{"compound": "Al4NiCu3Rh4", "space_group": "#38", "method": "r²SCAN", "mean nearest-neighbour (NN) distance of nickel for a coordination number of 10 [angstrom]": 2.735}
{"compound": "NiCoPdPt3Si6", "space_group": "#6", "method": "r²SCAN", "mean nearest-neighbour (NN) distance of nickel for a coordination number of 10 [angstrom]": 2.606, "mean nearest-neighbour (NN) distance of cobalt for a coordination number of 10 [angstrom]": 2.580}